Calculated properties

Ti(N(CH3)2)3Cp adsorbed on Si-terminated C54-TiSi2(111) precovered with 17.6 Ti per nm², slab cell with a surface area of 1.82 nm² by rev-vdW-DF2 -> longest C–H bond in the adsorbed species 1.17 Å, longest Ti–C bond in the adsorbed species 2.59 Å, longest C–C bond in the adsorbed species 1.53 Å